Calculated properties

According to optB86b-vdW, a nanosheet of WSeTe (bilayer, 0° twist, Te at the hollow site) (remark: doubtful) has an E<sub>vac</sub> − E<sub>CBM</sub> of 4.53 eV. At the PBE+D3(BJ) level, a nanosheet of cadmium chloride (two monolayers in the same orientation, chlorine above cadmium) shows an E<sub>vac</sub> − E<sub>CBM</sub> of 4.19 eV. At the PBE0@PBE level, a sheet of Ge2Sb2S5 (two layers, turned 180°, S over S) shows an E<sub>vac</sub> − E<sub>CBM</sub> of 4.48 eV. At the r2SCAN+D3(BJ) level, a nanosheet of InGaTe<sub>2</sub> (remark: doubtful) shows an E<sub>vac</sub> − E<sub>CBM</sub> of 3.90 eV. At the HSE06 hybrid DFT level, a sheet of ZrS2 (two layers, turned 180°, S over S) shows an E<sub>vac</sub> − E<sub>CBM</sub> of 5.30 eV. At the HSEsol level, a nanosheet of tin disulfide shows an E<sub>vac</sub> − E<sub>CBM</sub> of 5.05 eV. At the PBE+D3(BJ) level, a sheet of BiSbSe2Te (two layers, turned 180°, Se over Sb) shows an E<sub>vac</sub> − E<sub>CBM</sub> of 4.68 eV. At the revPBE+D3(BJ)+SOC level, a nanosheet of cadmium iodide (untwisted bilayer, I over a subsurface I site of the other layer) shows an E<sub>vac</sub> − E<sub>CBM</sub> of 3.73 eV. At the DFT-LDA level, a nanosheet of PtSSe (bilayer, parallel stacking, Se over Se) (remark: doubtful) shows an E<sub>vac</sub> − E<sub>CBM</sub> of 5.58 eV. According to HSE06@PBE, a sheet of GaTe (two layers, turned 180°, Te over a hollow) has an E<sub>vac</sub> − E<sub>CBM</sub> of 3.69 eV. According to HSEsol, a nanosheet of indium monoselenide has an E<sub>vac</sub> − E<sub>CBM</sub> of 4.19 eV. According to rev-vdW-DF2, a sheet of SnBiSbTe4 (two layers, parallel, Te over Sb) (remark: doubtful) has an E<sub>vac</sub> − E<sub>CBM</sub> of 4.49 eV. According to DFT-LDA, a nanosheet of tungsten disulfide (two monolayers stacked with a 180° twist, sulfur above sulfur) has an E<sub>vac</sub> − E<sub>CBM</sub> of 4.15 eV. At the DFT-LDA level, a nanosheet of BiSbS<sub>3</sub> (bilayer, parallel stacking, S over S) shows an E<sub>vac</sub> − E<sub>CBM</sub> of 5.35 eV. At the r2SCAN meta-GGA level, a nanosheet of platinum diselenide (untwisted bilayer, Se over a subsurface Se site of the other layer) shows an E<sub>vac</sub> − E<sub>CBM</sub> of 4.69 eV. At the DFT (PBEsol) level, a nanosheet of molybdenum diselenide (double layer, interlayer rotation 180°, Se at the Mo top site) shows an E<sub>vac</sub> − E<sub>CBM</sub> of 4.02 eV.